## surface reaction CHCCHCHCHCC_ads → CCCHCHCHCC_ads + H_ads on single-crystal Rh(100)
harmonic transition-state theory on r2SCAN+rVV10//rev-vdW-DF2 results
remark: the same calculation in rev-vdW-DF2 missed its lab check on barriers
log10 of the forward rate constant in s⁻¹ at 200 °C: 5.1
log10 of the forward rate constant in s⁻¹ at 300 °C: 6.5
log10 of the forward rate constant in s⁻¹ at 400 °C: 7.6
log₁₀(k_−1/s⁻¹), reverse step, per site with θ = 1 for each reacting adsorbate, T = 300 °C: 6.7